Simulation summary

* W3MoS8 [P-6m2]: GFN1-xTB (tight binding) (remark: doubtful: it relaxed to a cell whose proportions differ from the given one's by over 8%) volume 17.1 Å³ per atom
* Cs2AgScCl6 [#123]: PBEsol volume 28.3 Å³ per atom
* MgSnO2 [P4mm]: LDA formation enthalpy -1.82 eV atom⁻¹
* PbRu3O8 [#65]: SevenNet-0 (machine-learned potential) volume 11.8 Å³ per atom
* Sn2CGe [#115]: PET-OMAD-S (machine-learned potential) (remark: without LO-TO splitting) top zone-centre optical mode 508 cm^-1
* antimony dioxide (SbO2) [#141]: LAK density of electronic states g(E) within roughly 0.2 eV on either side of the Fermi level 0.205 states/eV per atom, ΔE relative to C2/c 350.7 meV atom⁻¹
* Pb2CdWO6 [#44]: LDA+U computed minimum vertical band gap 2.871 eV
* Ga2AlAs3 [#44], -0.75% equibiaxial strain in (001): PBE computed E_gap 0.64 eV